When O6Sr2TeTi [R3, rhombohedral] is calculated with DFT (r2SCAN), the formation energy from the elements is -2.6 eV per atom.